DFT results

At the DFT (PBEsol) level, GaRh2Sc4 in No. 166 shows a bulk modulus B of 106 GPa. At the MACE-MPA-0 (machine-learned potential) level, Ga2Ca3Ge2 in No. 71 shows a bulk modulus B of 46 GPa. At the DFT-LDA level, Fe3MnNi4 in No. 139 shows a bulk modulus B of 235 GPa. At the HISS level, Mg2ZnV2O8 in C2/m shows a bulk modulus B of 132 GPa.